Computed values

1. cesium lead bromide [I4/mcm, #140]: LDA (remark: doubtful: it includes the strain energy of another functional's geometry) energy relative to the Pnma structure 19.91 meV/atom
2. platinum silicide [F-43m, #216]: AM05 (remark: doubtful: it includes the strain energy of another functional's geometry) energy relative to the Pnma structure 403.9 meV/atom
3. gamma-magnesium orthosilicate: PBEsol energy relative to the Pnma structure 49.63 meV/atom
4. MoO3 [Cmcm]: LDA energy relative to the Pnma structure 9.38 meV/atom